polar orthorhombic (Pca21) HfO2, clamped to the polar phase's (001) plane at +2% biaxial strain, in its own lowest orientation / r²SCAN (remark: not checked against measurements) / total energy difference with respect to the Pca2_1 ferroelectric film -13.3 meV per formula unit
Pca2₁ HfO2 with 3.12% Mg on cation sites, compensated by vacancies on 1.56% of O sites, clamped to the polar phase's (111) plane at -3% biaxial strain, in its own lowest orientation, one quasi-random Hf31MgO63 cell / r²SCAN (remark: not checked against measurements) / total energy difference with respect to the Pca2_1 ferroelectric film 0.0 meV per formula unit
HfO2:Si (6.25 cat%) in the monoclinic P21/c phase, clamped to the polar phase's (111) plane at -2% biaxial strain, in its own lowest orientation, one quasi-random Hf30Si2O64 cell / r²SCAN (remark: not checked against measurements; the monoclinic phase is strongly distorted) / total energy difference with respect to the Pca2_1 ferroelectric film -48.6 meV per formula unit
tetragonal (P42/nmc) phase of Hf0.5Zr0.5O2 doped with Ca on 3.12% of cation sites, with 1.56% of the O sites vacant for charge compensation, clamped to the polar phase's (111) plane at -1% biaxial strain, in its own lowest orientation, one quasi-random Zr16Hf15CaO63 cell / LDA (remark: the same calculation in r2SCAN+rVV10 missed its lab check; the tetragonal cell is distorted, and is tetragonal only on average) / total energy difference with respect to the Pca2_1 ferroelectric film 17.7 meV per formula unit